Calculated properties

According to the spin-polarised Bethe-Salpeter equation (on G0W0's levels from HSE06), orthorhombic CrO3Y has a lowest d-d exciton energy (BSE) of 2.11 eV.
At the the spin-polarised Bethe-Salpeter equation (on G0W0's levels from HSE06) level, α-CuV2O6 (P-1) shows a lowest d-d exciton energy (BSE) of 1.43 eV.